Relaxed structures from a DFT study of Al on Hf's site next to Y on Hf's site in HfO2 (P21/c)

They can include metastable forms, forms that only their symmetry keeps from distorting, and reference structures, such as a clean host or a free molecule. Many lattices were held, and may come from another functional. Learned potentials proposed many of the starting structures, and made any amorphous part.

A supercell with the defect (1 Al, 46 Hf, 96 O and 1 Y atoms, charge -2), relaxed in r2SCAN:
144
Lattice="-4.2489 10.3633 -5.2169 4.2489 10.3633 5.2169 11.0918 -5.1816 -5.2374" pbc="T T T"
Al 7.866 5.276 -8.758
O 6.236 6.433 -8.038
O 6.723 3.864 -7.741
O 6.652 9.002 -7.731
O 8.489 0.899 -7.061
O 8.498 6.017 -7.075
O 3.388 6.064 -7.04
O 8.459 11.253 -6.999
Hf 5.13 4.98 -6.796
Hf 5.09 10.135 -6.759
Hf 7.328 7.514 -6.381
Hf 7.309 2.38 -6.33
Hf 2.189 7.546 -6.301
O 3.93 3.465 -6.055
O 9.032 8.62 -6.063
O 8.939 -1.638 -6.017
O 9.022 3.454 -6.015
O -1.196 8.646 -6.017
O 3.899 8.647 -6.021
O 10.592 -3.735 -5.586
O 5.743 1.257 -5.355
O 10.836 1.273 -5.357
O 5.742 6.449 -5.381
O 0.687 11.537 -5.36
O 10.854 11.672 -5.353
O 0.623 6.42 -5.334
O 10.841 6.447 -5.331
O 5.742 11.628 -5.343
O 6.232 3.934 -5.132
O 1.118 9.065 -5.091
O 6.228 9.111 -5.127
O 8.045 6.89 -4.451
O 8.05 1.71 -4.426
O 2.948 6.884 -4.422
O -2.455 11.871 -4.447
O 2.949 12.077 -4.417
O 8.063 12.113 -4.41
Hf 9.809 -2.432 -4.165
Hf 4.665 2.808 -4.157
Hf 9.759 7.988 -4.154
Hf 9.824 13.239 -4.151
Hf 9.767 2.802 -4.143
Hf -0.477 8.002 -4.114
Hf 4.672 7.984 -4.15
Y -0.587 13.05 -4.102
Hf 4.651 13.175 -4.141
Hf 6.889 0.201 -3.703
Hf 11.97 0.223 -3.706
Hf 1.751 5.389 -3.695
Hf 6.868 5.396 -3.717
Hf 11.974 5.405 -3.712
Hf 1.778 10.562 -3.696
Hf 6.884 10.596 -3.729
Hf 11.975 10.592 -3.715
Hf 6.872 15.771 -3.703
O 8.591 -0.893 -3.414
O 3.474 4.302 -3.435
O 8.582 4.305 -3.425
O -1.665 9.462 -3.382
O 3.49 9.475 -3.415
O 8.589 9.498 -3.442
O 3.463 14.672 -3.42
O 8.582 14.672 -3.424
O 5.309 1.327 -2.746
O 10.404 1.334 -2.728
O 0.182 6.507 -2.727
O 5.304 6.506 -2.744
O 10.382 6.523 -2.741
O 5.318 11.701 -2.744
O 10.41 11.715 -2.742
O 5.3 16.875 -2.728
O 0.262 11.597 -2.638
O 5.791 -1.347 -2.499
O 0.636 3.837 -2.512
O 5.786 3.834 -2.529
O 10.898 3.849 -2.509
O 0.686 9 -2.494
O 5.804 9.022 -2.511
O 10.888 9.039 -2.507
O 5.781 14.219 -2.504
O 0.704 14.241 -2.437
O 2.527 0.865 -1.848
O 7.624 0.868 -1.814
O 7.613 6.049 -1.826
O 12.67 6.045 -1.833
O 2.5 6.054 -1.81
O 7.614 11.228 -1.819
O 2.565 11.261 -1.812
O 2.503 16.45 -1.819
Hf 4.231 -0.23 -1.534
Hf 4.195 4.911 -1.512
Hf -0.9 4.955 -1.516
Hf 9.333 4.966 -1.537
Hf -0.88 10.133 -1.517
Hf 4.24 10.143 -1.53
Hf 9.328 10.148 -1.535
Hf -0.9 15.344 -1.525
Hf 4.204 15.337 -1.532
Hf 1.276 2.296 -1.07
Hf 6.427 2.373 -1.09
Hf 11.562 2.39 -1.081
Hf 1.326 7.547 -1.088
Hf 6.421 7.535 -1.098
Hf 11.544 7.569 -1.095
Hf 1.327 12.733 -1.089
Hf 6.453 12.748 -1.109
Hf 1.328 17.951 -1.087
O 2.955 3.463 -0.863
O 8.165 3.455 -0.819
O 13.287 3.482 -0.813
O 8.143 8.635 -0.827
O 3.042 8.652 -0.808
O 3.043 13.838 -0.8
O 4.839 6.435 -0.122
O 9.966 6.438 -0.126
O 4.891 11.622 -0.141
O 5.391 3.936 0.056
O 10.47 3.938 0.106
O 0.226 3.955 0.112
O 0.244 9.11 0.119
O 5.358 9.097 0.107
O 10.439 9.108 0.107
O 0.226 14.306 0.131
O 5.367 14.28 0.104
O 0.256 19.645 0.182
O 2.049 6.928 0.816
O 7.171 6.874 0.782
O 12.271 6.913 0.794
O 2.073 12.081 0.801
O 7.206 12.074 0.771
O 2.07 17.259 0.791
Hf 3.776 8 1.094
Hf 8.887 7.971 1.07
Hf 3.794 13.175 1.082
Hf 5.963 5.365 1.507
Hf 6.021 10.58 1.498
O 2.572 4.403 1.848
O 2.603 9.505 1.802
O 7.724 9.467 1.787
O 2.584 14.661 1.804
O 4.463 11.671 2.431
O 4.429 6.528 2.494
O 4.922 9.036 2.727
Hf 3.353 10.191 3.714
